Computed values

V4AlC3 MAX phase by GGA-PBEsol => density of states within about 0.4 eV of the Fermi level 0.410 states/eV per atom
Mn4CoNi3Al4Si4 in P-43m by GGA-PBE => density of states within about 0.4 eV of the Fermi level 0.446 states/eV per atom, energy of mixing from MnCoAlSi and MnNiAlSi in the F-43m structure -19.05 meV/atom